Calculated properties

According to VASP (PBEsol, Makov-Payne), fourfold-coordinated H adjacent to Sn and Si in Y2O3 at Δμ(O) = −4 eV has a relaxation energy of the first electron of 1.20 eV, an optical depth of the first electron of 2.69 eV and a correlation energy U of -0.464 eV.

According to VASP (PBEsol, Makov-Payne), the Al–vacancy pair in polar HfO2 (four-coordinated vacancy site, Δμ(O) = −3 eV) has a relaxation energy of the first electron of 1.13 eV, an optical depth of the first electron of 2.59 eV and a correlation energy U of 0.148 eV.

At the hybrid DFT (HSE06) level, a four-coordinate vacancy in ZrO2 at a relative chemical potential Δμ(O) of −1.7 eV shows a relaxation energy of the first electron of 1.18 eV, an optical depth of the first electron of 3.24 eV, a correlation energy U of 0.373 eV and a binding energy of 0.000 eV.